{"formula": "amorphous SiO2 with 4.1 OH per nm²", "case": "reaction Ru(dmbd)(CO)3 → Ru(dmbd)(CO)2* + CO (Ru(dmbd)(CO)3 = tricarbonyl(2,3-dimethylbutadiene)ruthenium) at a full inhibitor layer of trimethoxy(propyl)silane (bound by Si(nPr)(OMe)3 + H* → SiC5H13O2* + CH4O; 2.8 per nm²), less one molecule per cell,, 1.45 nm² cell, gas at 10 Pa", "xc": "transition-state theory on rev-vdW-DF2//r²SCAN+rVV10", "remark": "not checked against measurements; from a constrained structure, not a true saddle; one patch of a glass that a learned potential made; the products lie above the transition state; the slab has a lower form; with estimated vibrations", "decadic logarithm of the rate coefficient in s⁻¹ for reaction out of the adsorbed state at 250 °C": -11.9}
{"formula": "amorphous HfO2 with 6.7 OH per nm²", "case": "reaction O-H* + HfCp2Me2 → O-Hf(C5H5)2Me* + CH4 (HfCp2Me2 = bis(cyclopentadienyl)dimethylhafnium) at a full inhibitor layer of acetylacetone (enol) (bound by Hacac + OH* → C5H7O2* + H2O; 3.3 per nm²), less one molecule per cell,, 1.19 nm² cell, gas at 10 Pa", "xc": "transition-state theory on ωB97M-V//r²SCAN+rVV10", "remark": "not checked against measurements; a higher saddle may lie on the way; a spectator ligand has slipped on or left its metal; an unconfirmed saddle; one patch of a glass that a learned potential made; with estimated vibrations", "decadic logarithm of the rate coefficient in s⁻¹ for reaction out of the adsorbed state at 250 °C": -13.0}